MACE-MPA-0 (machine-learned potential) run on InLa2Ge (Amm2), (010) facet, 4.6 Å film finished: E_surf = 0.85 J/m²
LDA run on CaTaGe (P4/nmm), (101) surface, 7.2 Å film (remark: doubtful: it includes the strain energy of another functional's geometry) finished: E_surf = 1.82 J/m²